otherwise H-passivated Si(001)-2×1 surface with non-rebonded SB steps, reaction SiH2Cl* + H* → SiH2* + HCl(g) (elimination from an adsorbed fragment; the group's Cl leaves with the other site's H) at two neighbouring atoms of a step's edge (Si-SiH2Cl and Si-H), 4.73 nm² surface cell
functional: HSE06-D3(BJ)//r²SCAN+rVV10
remark: not checked against measurements; a lower path may exist; the path's product lies well above the lowest
activation energy of the reverse reaction starting from the adsorbed products: 0.04 eV
max(Ej − Ei) over all states i and later states j of the reaction path, including the desorbed state: 3.33 eV

SiO2 layer on Si(001), Si dangling bond (backed by three Si, a model of the Pb1 centre) near the interface, 0.6 Å into the Si from interface 2, total charge +1, reaction: Si-H → bare Si + H in a nearby bond
functional: HISS
remark: one path at one site in one model; the same calculation in HSE06 missed its lab check
backward barrier: 0.82 eV